Simulation summary

* LaNi4Ge [Cmmm]: DFT (PBEsol) longitudinal sound velocity vl (polycrystalline) 5.089 km/s, polycrystalline transverse sound velocity 2.555 km/s, elastic Debye temperature θD 351.9 K
* triclinic Ta8ZrNb [P-1]: DFT (PBEsol) longitudinal sound velocity vl (polycrystalline) 4.110 km/s, polycrystalline transverse sound velocity 1.837 km/s, elastic Debye temperature θD 235.4 K
* cubic NaCdBi [F-43m]: PET-MAD-S 1.6 (machine-learned potential) longitudinal sound velocity vl (polycrystalline) 2.944 km/s, polycrystalline transverse sound velocity 1.627 km/s, elastic Debye temperature θD 174.2 K
* monoclinic LiCd2InTe3Se [Cm]: DFT (PBEsol) longitudinal sound velocity vl (polycrystalline) 3.101 km/s, polycrystalline transverse sound velocity 1.547 km/s, elastic Debye temperature θD 163.6 K
* monoclinic TiNiSi [C2/m]: DFT (PBEsol) longitudinal sound velocity vl (polycrystalline) 6.976 km/s, polycrystalline transverse sound velocity 3.587 km/s, elastic Debye temperature θD 509.0 K
* InAlPSb [P2221]: DFT-LDA longitudinal sound velocity vl (polycrystalline) 4.754 km/s, polycrystalline transverse sound velocity 2.590 km/s, elastic Debye temperature θD 289.8 K
* cubic PdAl2 [Fm-3m]: PET-OMAD-S (machine-learned potential) longitudinal sound velocity vl (polycrystalline) 5.897 km/s, polycrystalline transverse sound velocity 2.925 km/s, elastic Debye temperature θD 379.9 K
* monoclinic Ca3La3AsP2S3 [Cm]: HISS longitudinal sound velocity vl (polycrystalline) 5.402 km/s, polycrystalline transverse sound velocity 3.191 km/s, elastic Debye temperature θD 354.4 K
* cubic RhNi7 [Fm-3m]: PET-OMat-S (machine-learned potential) longitudinal sound velocity vl (polycrystalline) 5.885 km/s, polycrystalline transverse sound velocity 3.173 km/s, elastic Debye temperature θD 470.2 K
* monoclinic Ca2HfZrO6 [C2/m]: DFT (PBEsol) longitudinal sound velocity vl (polycrystalline) 6.348 km/s, polycrystalline transverse sound velocity 3.438 km/s, elastic Debye temperature θD 494.1 K
* orthorhombic Ca6Pd2SbAu3 [Immm]: HSE06 hybrid DFT longitudinal sound velocity vl (polycrystalline) 3.366 km/s, polycrystalline transverse sound velocity 1.756 km/s, elastic Debye temperature θD 201.7 K
* cubic Pt7Ni [Fm-3m]: EAM (force field) longitudinal sound velocity vl (polycrystalline) 4.312 km/s, polycrystalline transverse sound velocity 1.899 km/s, elastic Debye temperature θD 261.9 K
* BaSr3H6Br2 [Cm]: DFT (PBEsol) longitudinal sound velocity vl (polycrystalline) 3.928 km/s, polycrystalline transverse sound velocity 2.256 km/s, elastic Debye temperature θD 283.7 K
* MgCdZn4Se2Te4 [C222]: HSE12 longitudinal sound velocity vl (polycrystalline) 3.853 km/s, polycrystalline transverse sound velocity 2.008 km/s, elastic Debye temperature θD 218.9 K
* monoclinic Ta2Nb2W4BC3 [Cm]: DFT (PBEsol) longitudinal sound velocity vl (polycrystalline) 5.949 km/s, polycrystalline transverse sound velocity 3.393 km/s, elastic Debye temperature θD 476.5 K
* Ba2ErBiO6 [Fm-3m]: MACE-MPA-0 (machine-learned potential) longitudinal sound velocity vl (polycrystalline) 5.108 km/s, polycrystalline transverse sound velocity 2.971 km/s, elastic Debye temperature θD 386.9 K
* orthorhombic TiGeSi2O8 [Immm]: DFT (PBEsol) longitudinal sound velocity vl (polycrystalline) 9.862 km/s, polycrystalline transverse sound velocity 5.675 km/s, elastic Debye temperature θD 906.4 K
* orthorhombic Nb4CN3 [Fmm2]: HSE06 hybrid DFT longitudinal sound velocity vl (polycrystalline) 8.750 km/s, polycrystalline transverse sound velocity 5.172 km/s, elastic Debye temperature θD 771.8 K
* orthorhombic Mo2WRh5 [Amm2]: DFT (PBEsol) longitudinal sound velocity vl (polycrystalline) 6.292 km/s, polycrystalline transverse sound velocity 3.495 km/s, elastic Debye temperature θD 480.1 K
* orthorhombic La2CdSi2 [Immm]: DFT (PBEsol) longitudinal sound velocity vl (polycrystalline) 4.296 km/s, polycrystalline transverse sound velocity 2.370 km/s, elastic Debye temperature θD 273.2 K
* cubic NiInGe [F-43m]: PET-OMat-S (machine-learned potential) longitudinal sound velocity vl (polycrystalline) 4.141 km/s, polycrystalline transverse sound velocity 1.849 km/s, elastic Debye temperature θD 237.6 K
* SrAg2GaZn [Imm2]: DFT (PBEsol) longitudinal sound velocity vl (polycrystalline) 3.305 km/s, polycrystalline transverse sound velocity 1.173 km/s, elastic Debye temperature θD 143.2 K
* Hf6Mo3Tl2In [Cmmm]: DFT (PBEsol) longitudinal sound velocity vl (polycrystalline) 3.939 km/s, polycrystalline transverse sound velocity 2.024 km/s, elastic Debye temperature θD 250.1 K
* monoclinic Ca2Sn3PbTe6 [C2]: DFT (PBEsol) (remark: doubtful: it relaxed to a cell whose proportions differ from the given one's by over 8%) longitudinal sound velocity vl (polycrystalline) 3.565 km/s, polycrystalline transverse sound velocity 2.030 km/s, elastic Debye temperature θD 212.0 K
* orthorhombic Pd6CuAu2Zn3 [Cmmm]: r2SCAN meta-GGA longitudinal sound velocity vl (polycrystalline) 4.285 km/s, polycrystalline transverse sound velocity 1.947 km/s, elastic Debye temperature θD 267.2 K
* cubic V6PtCd [Pm-3]: MACE-MPA-0 (machine-learned potential) longitudinal sound velocity vl (polycrystalline) 5.042 km/s, polycrystalline transverse sound velocity 2.408 km/s, elastic Debye temperature θD 330.0 K
* Hf3TiRh4As4 [P-43m]: DFT (PBEsol) longitudinal sound velocity vl (polycrystalline) 4.960 km/s, polycrystalline transverse sound velocity 2.449 km/s, elastic Debye temperature θD 314.0 K
* cubic Cs2SrCaCl6 [Fm-3m]: PET-MAD-S 1.6 (machine-learned potential) longitudinal sound velocity vl (polycrystalline) 3.721 km/s, polycrystalline transverse sound velocity 2.045 km/s, elastic Debye temperature θD 209.7 K
* La4SeO3 [Pm-3m]: optPBE-vdW longitudinal sound velocity vl (polycrystalline) 4.961 km/s, polycrystalline transverse sound velocity 2.779 km/s, elastic Debye temperature θD 334.7 K
* Ag4ICl3 [Pm-3m]: vdW-DF3-opt2 longitudinal sound velocity vl (polycrystalline) 3.220 km/s, polycrystalline transverse sound velocity 1.303 km/s, elastic Debye temperature θD 154.6 K
* spinel TiS2: r2SCAN meta-GGA longitudinal sound velocity vl (polycrystalline) 5.632 km/s, polycrystalline transverse sound velocity 3.296 km/s, elastic Debye temperature θD 403.2 K [experiment: TiS2 (P-3m1): Debye temperature 234 K (calorimetric, from T^3 term below 7 K, low-temperature heat capacity)]
* L21 TiRu2Si: PET-OMAD-S (machine-learned potential) longitudinal sound velocity vl (polycrystalline) 6.937 km/s, polycrystalline transverse sound velocity 3.943 km/s, elastic Debye temperature θD 554.2 K